Calculated properties

PBEsol on r2SCAN+rVV10 geometries run on polar o-phase (Pca21) Hf₀.₅Zr₀.₅O₂ (111) film with 5 layers of metal ions and vacuum on both sides, polar axis: c, ordering: alternate Hf and Zr planes, adsorbate loading per face: 6 H₂O per 45 Å² (remark: not checked against measurements; some molecules are loosely bound and turn easily; sensitive to the arrangement of H) finished: difference in vacuum energy level, positively poled face minus negatively poled face = -2.54 eV
r2SCAN+rVV10 run on polar o-phase (Pca21) ZrO₂ (101) film with 8 layers of metal ions and vacuum on both sides, bulk P along [001], 2 surface oxygen per face per 37 Å² cell replaced, each by 2 fluorine atoms (remark: not checked against measurements; it may have no barrier to the lower form; only metastable) finished: difference in vacuum energy level, positively poled face minus negatively poled face = -2.46 eV, change in ionization potential relative to the bare film (from the bulk VBM, averaged over both surfaces) = 2.23 eV
HSE06 on r2SCAN+rVV10 geometries run on a free-standing (111) film of 2 cation layers cut from polar orthorhombic (Pca21) HfO2, polar axis c, with 1 × (OH⁻ added on the positive face and H⁺ added on the negative face) per 45 Å² cell (remark: not checked against measurements; sensitive to the arrangement of H) finished: difference in vacuum energy level, positively poled face minus negatively poled face = 0.83 eV, change in ionization potential relative to the bare film (from the bulk VBM, averaged over both surfaces) = -0.36 eV